DFT results

Si(110):H (one H per top Si atom) plus 3.2 nm⁻² of extra H, recoil ejection of SiH3 from the surface, SiH$_3$ with 1 Si-Si bond to the surface given 4.1 eV of translational energy straight out along the normal, its Si starting 0.91 Å under the highest atom, single run in a 1.25 nm² cell at 0 K; r2SCAN molecular dynamics; magnetic moment within the SiH3's atomic spheres (at 11.77 fs) 0.00 μB; magnetic moment within the SiH3's atomic spheres (at 22.05 fs) 0.00 μB; magnetic moment within the SiH3's atomic spheres (at 37.46 fs) 0.00 μB; magnetic moment within the SiH3's atomic spheres (at 55.54 fs) 0.00 μB; magnetic moment within the SiH3's atomic spheres (at 79.74 fs) 0.25 μB